Relaxed structures from a DFT study of Ru substituting for Si at the (103)[010] symmetric tilt grain boundary in C11b WSi2

They can include metastable forms and reference structures, such as a clean host or a free molecule. Learned potentials proposed many of the starting structures, and made any amorphous part.

A periodic cell (RuSi139W70), relaxed in r2SCAN with the first 15 atoms held:
210
Lattice="8.029 -6.1993 0 8.029 6.1993 0 0 0 28.3494" pbc="T T T"
Si 8.029 -5.702 0
W 6.423 -3.681 0
W 9.635 -3.681 0
Si 4.817 -1.635 0
Si 8.029 -1.635 0
Si 11.241 -1.635 0
Si 3.212 0.497 0
Si 6.423 0.497 0
Si 9.635 0.497 0
Si 12.846 0.497 0
W 4.817 2.518 0
W 8.029 2.518 0
W 11.241 2.518 0
Si 6.423 4.564 0
Si 9.635 4.564 0
Si 8.029 -4.107 2.027
Si 3.212 -2.025 2.025
Si 6.423 -2.025 2.025
Si 9.635 -2.025 2.025
Si 12.847 -2.025 2.025
W 1.606 0.031 2.04
W 4.817 0.031 2.04
W 8.029 0.031 2.04
W 11.24 0.031 2.04
W 14.452 0.031 2.04
Si 3.212 2.092 2.027
Si 6.423 2.092 2.027
Si 9.635 2.092 2.027
Si 12.847 2.092 2.027
Si 8.03 4.175 2.025
W 4.817 -2.453 4.049
W 8.03 -2.453 4.049
W 11.241 -2.452 4.049
Si 3.211 -0.397 4.046
Si 6.423 -0.397 4.046
Si 9.635 -0.397 4.046
Si 12.847 -0.397 4.046
W 6.424 3.747 4.048
W 9.635 3.747 4.05
Si 8.03 5.802 4.046
Si 6.424 -4.512 4.061
Si 9.635 -4.513 4.06
Si 4.817 1.687 4.061
Si 8.029 1.687 4.061
Si 11.241 1.687 4.061
W 8.031 -4.946 6.07
Si 6.423 -2.886 6.061
Si 9.635 -2.885 6.06
Si 1.606 -0.805 6.082
Si 4.817 -0.807 6.08
Si 8.028 -0.805 6.081
Si 11.242 -0.805 6.081
Si 14.454 -0.807 6.08
W 3.21 1.254 6.07
W 6.424 1.253 6.071
W 9.635 1.253 6.074
W 12.846 1.253 6.071
Si 4.818 3.314 6.061
Si 8.03 3.314 6.062
Si 11.24 3.314 6.062
Si 4.821 -3.298 8.102
Si 8.031 -3.297 8.103
Si 11.238 -3.297 8.104
W 3.209 -1.238 8.091
W 6.418 -1.238 8.085
W 9.635 -1.24 8.092
W 12.851 -1.238 8.084
Si 1.606 0.826 8.091
Si 4.813 0.821 8.083
Si 8.028 0.82 8.087
Si 11.242 0.82 8.087
Si 14.457 0.821 8.083
Si 6.42 2.901 8.102
Si 9.635 2.901 8.105
W 8.032 4.961 8.091
Si 8.035 -5.785 10.127
W 6.428 -3.732 10.104
W 9.635 -3.717 10.123
Si 4.812 -1.672 10.107
Si 8.029 -1.668 10.11
Si 11.24 -1.668 10.11
Si 3.206 0.414 10.127
Si 6.414 0.41 10.113
Si 9.635 0.395 10.125
Si 12.855 0.41 10.113
W 4.813 2.467 10.104
W 8.031 2.47 10.117
W 11.239 2.47 10.117
Si 6.428 4.528 10.107
Si 9.635 4.53 10.11
Si 8.045 -4.14 12.148
Si 3.207 -2.086 12.146
Si 6.44 -2.067 12.133
Si 12.83 -2.067 12.133
W 1.606 -0.021 12.133
W 4.793 -0.013 12.127
W 7.96 -0.021 12.083
W 11.309 -0.021 12.082
W 14.477 -0.013 12.127
Si 6.379 2.05 12.108
Si 9.635 2.036 12.12
Si 3.195 2.06 12.148
Si 12.89 2.05 12.108
Si 8.034 4.113 12.146
Si 9.635 -2.001 12.229
Si 6.477 -4.538 14.175
Si 9.635 -4.528 14.175
W 4.844 -2.476 14.175
W 8.02 -2.502 14.175
W 11.249 -2.502 14.175
Si 3.202 -0.495 14.175
Si 6.428 -0.487 14.175
Si 12.842 -0.487 14.175
Ru 9.635 0.641 14.175
Si 4.764 1.662 14.175
Si 7.705 1.677 14.175
Si 11.565 1.676 14.175
W 6.396 3.724 14.175
W 9.635 3.69 14.175
Si 8.038 5.704 14.175
Si 9.635 -2.001 16.121
Si 8.045 -4.14 16.202
Si 3.206 -2.086 16.204
Si 6.44 -2.067 16.217
Si 12.829 -2.067 16.217
W 1.606 -0.021 16.218
W 4.793 -0.013 16.222
W 14.477 -0.013 16.222
Si 6.379 2.05 16.242
Si 9.634 2.036 16.23
Si 3.195 2.059 16.202
Si 12.89 2.05 16.242
Si 8.034 4.113 16.204
W 7.961 -0.021 16.267
W 11.309 -0.021 16.267
Si 8.035 -5.785 18.222
W 6.428 -3.732 18.246
W 9.635 -3.717 18.227
Si 4.812 -1.672 18.243
Si 8.029 -1.668 18.24
Si 11.24 -1.668 18.24
Si 3.206 0.414 18.222
Si 6.414 0.41 18.237
Si 9.635 0.395 18.225
Si 12.855 0.41 18.237
W 4.813 2.467 18.246
W 8.031 2.47 18.232
W 11.239 2.47 18.232
Si 6.428 4.528 18.243
Si 9.634 4.529 18.24
Si 4.821 -3.298 20.247
Si 8.031 -3.297 20.246
Si 11.238 -3.297 20.246
Si 6.42 2.901 20.248
Si 9.635 2.901 20.244
W 3.209 -1.238 20.259
W 6.418 -1.238 20.265
W 9.635 -1.24 20.258
W 12.851 -1.238 20.265
Si 1.606 0.826 20.259
Si 4.813 0.821 20.267
Si 8.028 0.82 20.263
Si 11.241 0.82 20.263
Si 14.457 0.82 20.267
W 8.032 4.961 20.259
W 8.03 -4.946 22.279
Si 6.423 -2.886 22.289
Si 9.635 -2.885 22.289
Si 1.606 -0.805 22.267
Si 4.816 -0.806 22.269
Si 8.028 -0.805 22.268
Si 11.242 -0.805 22.268
Si 14.453 -0.806 22.269
W 3.21 1.254 22.279
W 6.423 1.253 22.279
W 9.635 1.253 22.276
W 12.845 1.253 22.278
Si 4.817 3.314 22.289
Si 8.029 3.314 22.288
Si 11.24 3.314 22.288
Si 6.424 -4.512 24.289
Si 9.635 -4.513 24.289
W 4.817 -2.453 24.301
W 8.029 -2.453 24.301
W 11.24 -2.452 24.301
Si 3.211 -0.397 24.303
Si 6.423 -0.397 24.303
Si 9.635 -0.397 24.303
Si 12.846 -0.397 24.303
Si 4.817 1.687 24.289
Si 8.029 1.687 24.288
Si 11.241 1.687 24.288
W 6.424 3.747 24.301
W 9.635 3.747 24.3
Si 8.029 5.802 24.303
Si 8.029 -4.107 26.322
Si 3.212 -2.025 26.324
Si 6.423 -2.025 26.325
Si 9.635 -2.025 26.325
Si 12.847 -2.025 26.324
W 1.605 0.031 26.31
W 4.817 0.031 26.31
W 8.028 0.031 26.309
W 11.24 0.031 26.31
W 14.451 0.031 26.309
Si 3.212 2.092 26.322
Si 6.423 2.092 26.322
Si 9.635 2.092 26.322
Si 12.846 2.092 26.322
Si 8.029 4.175 26.324

A periodic cell (RuSi139W70), relaxed in r2SCAN with the first 15 atoms held:
210
Lattice="8.029 -6.1993 0 8.029 6.1993 0 0 0 28.3494" pbc="T T T"
Si 8.029 -5.702 0
W 6.423 -3.681 0
W 9.635 -3.681 0
Si 4.817 -1.635 0
Si 8.029 -1.635 0
Si 11.241 -1.635 0
Si 3.212 0.497 0
Si 6.423 0.497 0
Si 9.635 0.497 0
Si 12.846 0.497 0
W 4.817 2.518 0
W 8.029 2.518 0
W 11.241 2.518 0
Si 6.423 4.564 0
Si 9.635 4.564 0
Si 8.029 -4.106 2.026
Si 3.212 -2.025 2.024
Si 6.423 -2.025 2.023
Si 9.635 -2.024 2.023
Si 12.847 -2.024 2.023
W 1.606 0.032 2.037
W 4.817 0.032 2.037
W 8.029 0.032 2.037
W 11.241 0.032 2.036
W 14.452 0.032 2.037
Si 3.212 2.093 2.026
Si 6.423 2.093 2.026
Si 9.635 2.093 2.026
Si 12.847 2.093 2.026
Si 8.03 4.175 2.024
W 4.817 -2.451 4.045
W 8.029 -2.451 4.044
W 11.241 -2.451 4.045
Si 3.212 -0.396 4.044
Si 6.422 -0.396 4.043
Si 9.635 -0.396 4.043
Si 12.847 -0.396 4.044
W 6.423 3.748 4.044
W 9.636 3.748 4.044
Si 8.03 5.803 4.043
Si 6.423 -4.511 4.058
Si 9.635 -4.511 4.058
Si 4.818 1.689 4.058
Si 8.03 1.688 4.058
Si 11.241 1.688 4.059
W 8.03 -4.943 6.064
Si 6.422 -2.883 6.058
Si 9.634 -2.882 6.057
Si 1.608 -0.805 6.08
Si 4.817 -0.805 6.079
Si 8.028 -0.802 6.075
Si 11.241 -0.803 6.077
Si 14.454 -0.803 6.075
W 3.212 1.256 6.067
W 6.42 1.255 6.065
W 9.636 1.256 6.064
W 12.848 1.256 6.066
Si 4.817 3.317 6.058
Si 8.028 3.316 6.057
Si 11.242 3.316 6.061
Si 4.826 -3.299 8.107
Si 8.021 -3.289 8.093
Si 11.238 -3.291 8.097
W 3.216 -1.237 8.086
W 6.421 -1.234 8.082
W 9.632 -1.232 8.078
W 12.85 -1.233 8.082
Si 1.604 0.825 8.083
Si 4.814 0.828 8.084
Si 8.025 0.822 8.081
Si 11.243 0.826 8.081
Si 14.458 0.824 8.085
Si 6.426 2.907 8.094
Si 9.634 2.903 8.098
W 8.024 4.963 8.073
Si 8.045 -5.787 10.122
W 6.438 -3.731 10.117
W 9.635 -3.711 10.094
Si 4.831 -1.666 10.107
Si 8.035 -1.667 10.11
Si 11.238 -1.64 10.094
Si 3.202 0.409 10.13
Si 6.401 0.409 10.118
Si 9.633 0.419 10.109
Si 12.864 0.42 10.119
W 4.812 2.487 10.112
W 8.023 2.461 10.094
W 11.248 2.473 10.103
Si 6.424 4.533 10.107
Si 9.62 4.526 10.097
Si 3.208 -2.125 12.114
Si 6.424 -2.072 12.136
Si 12.85 -2.038 12.144
W 1.588 -0.102 12.076
W 4.805 -0.019 12.124
W 8.019 0.001 12.107
W 11.246 0.025 12.09
W 14.477 -0.008 12.141
Si 9.624 2.024 12.134
Si 12.877 2.027 12.149
Si 6.425 2.058 12.115
Si 3.157 2.186 12.055
Si 8.034 4.114 12.136
Si 8.131 -4.175 12.221
Si 9.627 -2.051 12.174
Si 6.501 -4.538 14.175
W 4.846 -2.551 14.175
W 8.008 -2.419 14.175
W 11.285 -2.254 14.175
Si 3.214 -0.795 14.174
Si 6.439 -0.481 14.175
Si 9.625 -0.426 14.175
Si 12.888 -0.414 14.175
Ru 2.801 1.303 14.175
Si 8.016 1.614 14.175
Si 11.247 1.632 14.175
Si 5.02 1.679 14.175
W 9.611 3.612 14.175
W 6.45 3.718 14.175
Si 8.136 5.784 14.175
Si 8.132 -4.175 16.129
Si 3.208 -2.125 16.235
Si 6.424 -2.072 16.214
Si 9.627 -2.051 16.176
Si 12.85 -2.038 16.206
W 4.806 -0.019 16.226
W 8.019 0.001 16.243
W 14.477 -0.008 16.209
Si 9.625 2.024 16.216
Si 12.878 2.027 16.201
Si 6.425 2.058 16.235
Si 8.034 4.114 16.214
W 1.588 -0.102 16.274
W 11.247 0.025 16.26
Si 3.157 2.186 16.295
Si 8.045 -5.787 18.228
W 6.438 -3.73 18.233
Si 4.831 -1.666 18.242
Si 8.035 -1.667 18.239
Si 3.202 0.409 18.219
Si 6.401 0.409 18.231
Si 9.633 0.419 18.241
Si 12.864 0.42 18.231
W 4.812 2.487 18.238
W 11.248 2.473 18.247
Si 6.425 4.533 18.243
W 9.635 -3.711 18.256
Si 11.238 -1.64 18.256
W 8.023 2.461 18.256
Si 9.62 4.526 18.253
Si 4.826 -3.299 20.243
Si 8.021 -3.289 20.256
Si 11.238 -3.29 20.252
W 3.216 -1.236 20.264
W 6.421 -1.234 20.267
W 9.632 -1.232 20.272
W 12.851 -1.233 20.267
Si 1.604 0.825 20.267
Si 4.814 0.829 20.266
Si 8.025 0.822 20.269
Si 11.243 0.826 20.268
Si 14.458 0.824 20.265
Si 6.426 2.907 20.255
Si 9.634 2.903 20.252
W 8.024 4.963 20.277
W 8.03 -4.943 22.285
Si 6.422 -2.883 22.292
Si 9.634 -2.882 22.292
Si 1.607 -0.805 22.27
Si 4.817 -0.804 22.27
Si 8.028 -0.802 22.274
Si 11.241 -0.802 22.272
Si 14.453 -0.803 22.275
W 3.212 1.257 22.282
W 6.42 1.255 22.285
W 9.636 1.256 22.286
W 12.848 1.256 22.284
Si 4.817 3.318 22.292
Si 8.028 3.316 22.292
Si 11.242 3.316 22.289
Si 6.423 -4.511 24.292
Si 9.634 -4.511 24.292
W 4.817 -2.451 24.305
W 8.028 -2.451 24.306
W 11.24 -2.451 24.305
Si 3.211 -0.396 24.306
Si 6.422 -0.396 24.306
Si 9.635 -0.396 24.306
Si 12.847 -0.396 24.306
Si 4.817 1.689 24.292
Si 8.029 1.688 24.291
Si 11.241 1.688 24.291
W 6.423 3.748 24.306
W 9.635 3.748 24.305
Si 8.03 5.803 24.306
Si 8.029 -4.106 26.324
Si 3.212 -2.025 26.326
Si 6.423 -2.025 26.326
Si 9.635 -2.024 26.326
Si 12.846 -2.024 26.326
W 1.605 0.032 26.313
W 4.817 0.032 26.313
W 8.028 0.032 26.313
W 11.24 0.032 26.313
W 14.451 0.032 26.313
Si 3.211 2.093 26.324
Si 6.423 2.093 26.324
Si 9.635 2.093 26.323
Si 12.846 2.093 26.323
Si 8.029 4.175 26.326

A slab (RuSi139W70), relaxed in r2SCAN with the first 15 atoms held:
210
Lattice="8.029 -6.1993 0 8.029 6.1993 0 0 0 39.41" pbc="T T F"
Si 8.028 -5.709 20.717
W 6.422 -3.69 20.716
W 9.634 -3.69 20.716
Si 4.816 -1.646 20.717
Si 8.028 -1.646 20.717
Si 11.24 -1.646 20.717
Si 3.211 0.49 20.717
Si 6.422 0.49 20.717
Si 9.634 0.49 20.717
Si 12.845 0.49 20.717
W 4.816 2.509 20.716
W 8.028 2.509 20.716
W 11.24 2.509 20.716
Si 6.422 4.553 20.717
Si 9.634 4.553 20.717
Ru 9.638 0.215 6.331
Si 7.809 1.675 6.411
Si 11.469 1.674 6.412
Si 9.641 -4.575 6.52
Si 3.136 -0.539 6.456
Si 6.587 -0.519 6.5
Si 12.695 -0.518 6.5
Si 8.116 5.658 6.457
Si 6.526 -4.392 6.613
Si 4.725 1.806 6.611
W 9.642 3.543 6.633
W 4.873 -2.498 6.657
W 8.185 -2.432 6.702
W 11.098 -2.43 6.702
W 6.379 3.701 6.656
Si 3.207 -2.122 8.519
W 4.812 0.01 8.504
W 14.468 0.011 8.503
Si 9.641 1.973 8.517
Si 6.43 2.051 8.543
Si 12.851 2.05 8.542
Si 8.045 4.076 8.519
Si 8.089 -4.136 8.571
Si 6.437 -2.079 8.583
Si 12.844 -2.078 8.583
Si 9.64 -2.033 8.635
W 1.612 -0.025 8.556
W 8.022 -0.032 8.612
W 11.258 -0.032 8.613
Si 3.163 2.064 8.571
Si 8.033 -5.794 10.56
W 6.437 -3.73 10.614
W 9.64 -3.725 10.632
Si 4.817 -1.665 10.583
Si 8.024 -1.655 10.621
Si 11.255 -1.655 10.622
Si 3.218 0.406 10.561
Si 6.408 0.422 10.564
Si 9.639 0.414 10.583
Si 12.871 0.422 10.564
W 4.814 2.469 10.614
W 8.026 2.474 10.608
W 11.253 2.474 10.608
Si 6.434 4.535 10.582
Si 9.64 4.519 10.575
Si 4.821 -3.304 12.599
Si 8.031 -3.304 12.614
Si 11.248 -3.305 12.614
W 3.215 -1.245 12.613
W 6.42 -1.241 12.623
W 9.639 -1.241 12.634
W 12.859 -1.242 12.623
Si 1.61 0.811 12.616
Si 4.818 0.818 12.619
Si 8.029 0.819 12.617
Si 11.249 0.819 12.617
Si 14.46 0.818 12.618
Si 6.429 2.895 12.599
Si 9.639 2.893 12.599
W 8.035 4.954 12.613
W 8.033 -4.952 14.647
Si 6.424 -2.89 14.649
Si 1.61 -0.811 14.624
Si 4.817 -0.811 14.626
Si 8.029 -0.809 14.629
Si 11.248 -0.809 14.629
Si 14.46 -0.811 14.626
W 3.215 1.248 14.647
W 6.426 1.249 14.644
W 9.639 1.249 14.643
W 12.851 1.249 14.643
Si 4.824 3.31 14.649
Si 8.033 3.307 14.645
Si 11.244 3.308 14.645
Si 9.638 -2.891 14.653
Si 8.032 1.679 16.65
Si 11.244 1.679 16.65
Si 6.427 -4.521 16.651
Si 9.638 -4.521 16.652
W 4.819 -2.459 16.666
W 8.031 -2.459 16.667
W 11.244 -2.459 16.667
Si 3.214 -0.405 16.666
Si 6.425 -0.405 16.667
Si 9.638 -0.404 16.666
Si 12.85 -0.405 16.666
Si 4.82 1.679 16.651
W 6.427 3.74 16.666
W 9.638 3.74 16.665
Si 8.033 5.794 16.666
Si 8.031 -4.114 18.688
Si 3.213 -2.034 18.689
Si 6.425 -2.033 18.69
Si 9.637 -2.033 18.69
Si 12.849 -2.033 18.689
W 1.609 0.024 18.679
W 4.821 0.024 18.678
W 8.032 0.024 18.678
W 11.244 0.024 18.678
W 14.455 0.024 18.678
Si 3.214 2.085 18.688
Si 6.425 2.085 18.687
Si 9.637 2.085 18.687
Si 12.848 2.085 18.687
Si 8.031 4.166 18.689
Si 8.026 -4.116 22.747
Si 3.209 -2.036 22.746
Si 6.42 -2.036 22.745
Si 9.632 -2.036 22.746
Si 12.844 -2.036 22.746
Si 3.209 2.083 22.747
Si 6.42 2.083 22.747
Si 9.632 2.083 22.747
Si 12.844 2.083 22.747
Si 8.026 4.164 22.746
W 1.601 0.022 22.754
W 4.812 0.022 22.754
W 8.024 0.022 22.754
W 11.236 0.022 22.754
W 14.447 0.022 22.754
Si 6.421 -4.52 24.784
Si 9.632 -4.52 24.784
W 4.815 -2.461 24.765
W 8.027 -2.461 24.765
W 11.238 -2.461 24.765
Si 3.209 -0.405 24.767
Si 6.421 -0.406 24.767
Si 9.632 -0.406 24.767
Si 12.844 -0.406 24.767
Si 4.815 1.679 24.784
Si 8.027 1.679 24.784
Si 11.238 1.679 24.784
W 6.421 3.738 24.765
W 9.632 3.738 24.765
Si 8.027 5.794 24.767
W 8.027 -4.952 26.793
Si 6.421 -2.892 26.789
Si 9.632 -2.892 26.789
Si 1.604 -0.815 26.805
Si 4.815 -0.815 26.805
Si 8.027 -0.815 26.805
Si 11.238 -0.815 26.805
Si 14.45 -0.815 26.805
W 3.209 1.247 26.793
W 6.421 1.247 26.793
W 9.633 1.247 26.793
W 12.844 1.247 26.793
Si 4.815 3.307 26.789
Si 8.027 3.307 26.789
Si 11.238 3.307 26.789
Si 4.816 -3.297 28.841
Si 8.027 -3.297 28.841
Si 11.239 -3.297 28.841
W 3.21 -1.238 28.794
W 6.421 -1.238 28.794
W 9.633 -1.238 28.794
W 12.844 -1.238 28.794
Si 1.604 0.826 28.817
Si 4.816 0.826 28.817
Si 8.027 0.826 28.817
Si 11.239 0.826 28.817
Si 14.45 0.826 28.817
Si 6.421 2.902 28.841
Si 9.633 2.902 28.841
W 8.027 4.962 28.794
Si 4.816 -1.66 30.849
Si 8.027 -1.66 30.849
Si 11.239 -1.66 30.849
Si 6.422 4.539 30.849
Si 9.633 4.539 30.849
Si 8.028 -5.805 30.851
W 6.421 -3.718 30.863
W 9.633 -3.718 30.863
Si 3.211 0.395 30.851
Si 6.422 0.394 30.851
Si 9.634 0.395 30.851
Si 12.845 0.395 30.851
W 4.815 2.482 30.863
W 8.027 2.482 30.863
W 11.239 2.482 30.863
W 1.606 -0.04 32.744
W 4.818 -0.04 32.744
W 8.029 -0.04 32.744
W 11.241 -0.04 32.744
W 14.453 -0.04 32.744
Si 3.206 -2.003 32.827
Si 6.417 -2.003 32.827
Si 9.629 -2.003 32.827
Si 12.84 -2.003 32.827
Si 8.023 4.197 32.827
Si 8.031 -4.216 32.918
Si 3.213 1.983 32.918
Si 6.425 1.983 32.918
Si 9.636 1.983 32.918
Si 12.848 1.983 32.918

A slab (RuSi139W70), relaxed in r2SCAN with the first 15 atoms held:
210
Lattice="8.029 -6.1993 0 8.029 6.1993 0 0 0 39.41" pbc="T T F"
Si 8.028 -5.709 20.717
W 6.422 -3.69 20.716
W 9.634 -3.69 20.716
Si 4.816 -1.646 20.717
Si 8.028 -1.646 20.717
Si 11.24 -1.646 20.717
Si 3.211 0.49 20.717
Si 6.422 0.49 20.717
Si 9.634 0.49 20.717
Si 12.845 0.49 20.717
W 4.816 2.509 20.716
W 8.028 2.509 20.716
W 11.24 2.509 20.716
Si 6.422 4.553 20.717
Si 9.634 4.553 20.717
Si 3.213 -0.509 6.493
Si 6.425 -0.509 6.493
Si 9.636 -0.509 6.493
Si 12.848 -0.509 6.493
Si 8.03 5.69 6.493
Si 6.417 -4.495 6.584
Si 9.628 -4.495 6.584
Si 4.811 1.705 6.584
Si 8.023 1.705 6.584
Si 11.234 1.704 6.584
W 4.818 -2.533 6.667
W 8.029 -2.533 6.667
W 11.241 -2.533 6.667
W 6.423 3.667 6.667
W 9.635 3.667 6.667
W 1.603 -0.011 8.548
W 4.815 -0.011 8.548
W 8.027 -0.01 8.548
W 11.238 -0.011 8.548
W 14.45 -0.011 8.548
Si 8.027 -4.152 8.562
Si 3.21 -2.098 8.559
Si 6.422 -2.098 8.559
Si 9.633 -2.098 8.559
Si 12.845 -2.098 8.559
Si 3.21 2.047 8.562
Si 6.421 2.047 8.562
Si 9.633 2.047 8.562
Si 12.845 2.047 8.562
Si 8.028 4.102 8.559
Si 8.027 -5.789 10.57
W 6.421 -3.73 10.617
W 9.632 -3.73 10.617
Si 4.815 -1.666 10.594
Si 8.027 -1.666 10.594
Si 11.239 -1.666 10.594
Si 3.21 0.41 10.57
Si 6.421 0.41 10.57
Si 9.633 0.41 10.57
Si 12.844 0.41 10.57
W 4.815 2.469 10.617
W 8.027 2.469 10.617
W 11.238 2.469 10.617
Si 6.421 4.533 10.594
Si 9.633 4.533 10.594
Si 4.815 -3.307 12.606
Si 8.027 -3.307 12.606
Si 11.239 -3.307 12.606
W 3.21 -1.245 12.619
W 6.421 -1.245 12.619
W 9.633 -1.245 12.619
W 12.844 -1.245 12.619
Si 1.604 0.815 12.619
Si 4.815 0.815 12.619
Si 8.027 0.815 12.619
Si 11.239 0.815 12.619
Si 14.45 0.815 12.619
Si 6.421 2.892 12.606
Si 9.633 2.892 12.606
W 8.027 4.955 12.619
W 8.027 -4.953 14.644
Si 6.421 -2.893 14.649
Si 9.632 -2.893 14.649
Si 1.604 -0.812 14.627
Si 4.815 -0.812 14.627
Si 8.027 -0.812 14.627
Si 11.238 -0.812 14.627
Si 14.45 -0.812 14.627
W 3.209 1.246 14.644
W 6.421 1.246 14.644
W 9.632 1.246 14.644
W 12.844 1.246 14.644
Si 4.815 3.307 14.649
Si 8.027 3.307 14.649
Si 11.238 3.307 14.649
Si 6.421 -4.522 16.651
Si 9.633 -4.522 16.651
W 4.815 -2.461 16.666
W 8.027 -2.461 16.666
W 11.238 -2.461 16.666
Si 3.209 -0.406 16.667
Si 6.421 -0.406 16.667
Si 9.633 -0.406 16.667
Si 12.844 -0.406 16.667
Si 4.815 1.678 16.651
Si 8.027 1.678 16.651
Si 11.238 1.678 16.651
W 6.421 3.739 16.666
W 9.633 3.739 16.666
Si 8.027 5.793 16.667
Si 8.027 -4.115 18.688
Si 3.209 -2.034 18.69
Si 6.421 -2.034 18.69
Si 9.633 -2.034 18.69
Si 12.844 -2.034 18.69
W 1.602 0.023 18.677
W 4.814 0.023 18.678
W 8.025 0.023 18.677
W 11.237 0.023 18.677
W 14.449 0.023 18.678
Si 3.209 2.085 18.688
Si 6.421 2.085 18.688
Si 9.633 2.085 18.688
Si 12.844 2.085 18.688
Si 8.027 4.166 18.69
Si 8.029 -4.116 22.747
Si 3.212 -2.036 22.747
Si 6.422 -2.036 22.746
Si 9.635 -2.036 22.746
Si 12.847 -2.036 22.746
Si 3.211 2.083 22.747
Si 6.423 2.084 22.748
Si 9.635 2.083 22.748
Si 12.846 2.084 22.748
Si 8.028 4.164 22.747
W 1.606 0.021 22.752
W 4.819 0.022 22.753
W 8.029 0.022 22.753
W 11.241 0.022 22.753
W 14.452 0.023 22.753
Si 6.42 -4.521 24.783
Si 9.635 -4.523 24.784
W 4.817 -2.461 24.765
W 8.028 -2.46 24.764
W 11.241 -2.46 24.764
Si 3.213 -0.405 24.768
Si 6.424 -0.405 24.768
Si 9.635 -0.406 24.769
Si 12.846 -0.405 24.769
Si 4.821 1.678 24.783
Si 8.029 1.679 24.785
Si 11.24 1.68 24.785
W 6.423 3.739 24.765
W 9.634 3.737 24.767
Si 8.027 5.794 24.768
W 8.021 -4.951 26.784
Si 6.423 -2.892 26.792
Si 9.635 -2.896 26.785
Si 1.605 -0.812 26.81
Si 4.823 -0.812 26.81
Si 8.025 -0.815 26.808
Si 11.244 -0.815 26.807
Si 14.447 -0.812 26.811
W 3.219 1.247 26.783
W 6.428 1.25 26.791
W 9.634 1.245 26.796
W 12.842 1.25 26.79
Si 4.818 3.308 26.792
Si 8.028 3.312 26.793
Si 11.24 3.311 26.793
Si 4.807 -3.284 28.841
Si 8.007 -3.304 28.839
Si 11.263 -3.303 28.837
W 3.214 -1.232 28.8
W 6.427 -1.236 28.799
W 9.635 -1.246 28.801
W 12.844 -1.234 28.796
Si 1.606 0.83 28.807
Si 4.829 0.83 28.821
Si 8.027 0.825 28.821
Si 11.242 0.824 28.82
Si 14.441 0.831 28.822
Si 6.434 2.916 28.843
Si 9.631 2.917 28.838
W 8.027 4.967 28.802
W 6.39 -3.711 30.847
W 9.635 -3.731 30.786
Si 9.631 0.41 30.819
W 4.855 2.49 30.839
Si 8.003 -5.772 30.856
Si 4.825 -1.661 30.879
Si 8.079 -1.699 30.9
Si 11.196 -1.7 30.895
Si 3.239 0.429 30.852
Si 6.45 0.391 30.867
Si 12.821 0.395 30.865
W 8.042 2.501 30.878
W 11.223 2.498 30.861
Si 6.409 4.548 30.883
Si 9.638 4.586 30.873
W 8.143 -0.063 32.744
W 11.121 -0.061 32.74
W 1.616 0.091 32.74
W 4.85 -0.026 32.766
W 14.419 -0.003 32.767
Si 7.887 -4.139 32.948
Si 3.2 -1.969 32.871
Si 6.582 -1.984 32.891
Si 12.667 -1.991 32.898
Si 6.501 1.936 32.94
Si 12.738 1.947 32.932
Si 9.645 2.07 32.914
Si 8.037 4.258 32.861
Si 3.421 2.013 32.98
Ru 9.723 -2.57 33.12
